DFT results

## rubidium barium plutonium oxide (Rb3BaPu2O9) (space group Cm, monoclinic)
r2SCAN+U results
energy above the ground-state hull: 71 meV per atom
density ρ: 6.39 g/cm^3

## Y5RuPd4 (space group P4/mmm)
r2SCAN results
mean Bader charge on yttrium atoms: 1.62 e
mean Bader charge on ruthenium atoms: -1.76 e
mean Bader charge on palladium atoms: -1.58 e

## YMoGe (space group Pnma)
r2SCAN results
formation enthalpy: -0.56 eV/atom

## yttrium palladium phosphide (YPd8P2) (space group C2/m, monoclinic)
r2SCAN results
Y 4d PDOS per atom integrated over occupied states: 1.8
normalized first moment of the occupied Y 4d projected density of states about EF: -2.94 eV
Pd 4d PDOS per atom integrated over occupied states: 9.2
normalized first moment of the occupied Pd 4d projected density of states about EF: -3.17 eV
P 3p PDOS per atom integrated over occupied states: 3.4
normalized first moment of the occupied P 3p projected density of states about EF: -5.27 eV